First-principles data

We ran transition-state theory on optB88-vdW//r2SCAN+rVV10 on the reaction HfCp(OMe)3 → Hf(C5H5)(OMe)2* + OMe* (HfCp(OMe)3 = (cyclopentadienyl)trimethoxohafnium) at a full inhibitor layer of acetic acid (bound by AcOH → C2H3O2* + ½ H2; 6.7 per nm²), less one molecule per cell, on bare Cu(111) (1.48 nm² cell, gas at 10 Pa) (remark: not checked against measurements; the inhibitors move aside, over an unknown barrier; with estimated vibrations) and found that its Arrhenius activation energy of the reaction from the adsorbed state at 250 °C is 1.04 eV, its base-10 logarithm of the unimolecular rate constant from the adsorbed state in s⁻¹ at 250 °C is 0.5, its log10 of the back-reaction rate constant in s⁻¹ at 250 °C is 2.7 and its log10(forward TOF / s⁻¹) at 250 °C, without the back reaction is -5.8.
We ran transition-state theory on r2SCAN+rVV10 on the reaction WCl4* + H2 → WHCl3* + HCl on Cu2O(100) with 5.6 bridging OH per nm² (a model of copper's native oxide), carrying the product of O-H* + WCl5 → O-WCl4* + HCl (1.43 nm² cell, gas at 10 Pa) (remark: not checked against measurements) and found that its Arrhenius activation energy of the reaction from the adsorbed state at 250 °C is 1.03 eV, its base-10 logarithm of the Arrhenius A factor for reaction from the adsorbed precursor state in s⁻¹ at 250 °C is 13.1, its base-10 logarithm of the unimolecular rate constant from the adsorbed state in s⁻¹ at 250 °C is 3.2, its log10 of the back-reaction rate constant in s⁻¹ at 250 °C is 11.9, its E_a,des of the gaseous product at 250 °C (Arrhenius) is 0.39 eV and its log10(ν_des / s⁻¹) of the gaseous product at 250 °C is 14.9.
We ran transition-state theory on HSE06-D3(BJ)//r2SCAN+rVV10 on the reaction Hf(NMe2)4 → HfC8H24N4(H)* (in which the surface's O-H bond parts, with what it took from the surface in brackets; Hf(NMe2)4 = tetrakis(dimethylamido)hafnium) at a full inhibitor layer of p-toluidine (bound by toluidine + OH* → C7H8N* + H2O; 4.2 per nm²) on amorphous HfO2 with 6.7 OH per nm² (1.19 nm² cell, gas at 10 Pa) (remark: not checked against measurements; a higher saddle may lie on the way; one patch of a glass that a learned potential made; with estimated vibrations) and found that its Arrhenius activation energy of the reaction from the adsorbed state at 250 °C is 3.23 eV, its base-10 logarithm of the unimolecular rate constant from the adsorbed state in s⁻¹ at 250 °C is -21.2 and its log10(forward TOF / s⁻¹) at 250 °C, without the back reaction is -30.5.
We ran transition-state theory on rev-vdW-DF2//r2SCAN+rVV10 on the reaction Mo(C6H6)2 → C12H11Mo* + H* (by C-H scission) at a full inhibitor layer of aniline (bound by aniline → C6H6N* + ½ H2; 2.7 per nm²) on bare W(110) slab (10 Pa gas pressure, 1.48 nm² cell) (remark: not checked against measurements; the inhibitors move aside, over an unknown barrier; with estimated vibrations) and found that its Arrhenius activation energy of the reaction from the adsorbed state at 250 °C is 1.01 eV, its base-10 logarithm of the unimolecular rate constant from the adsorbed state in s⁻¹ at 250 °C is 2.2 and its log10 of the back-reaction rate constant in s⁻¹ at 250 °C is 3.8.